At the PBE+U level, Mg₂₃Gd₆C (Fm-3m) shows a net magnetic moment μ of 1.50 Bohr magnetons per atom.
At the PBE+U level, Eu₃Ag₆Pb₅ (Pmmn) shows a net magnetic moment μ of 1.54 Bohr magnetons per atom.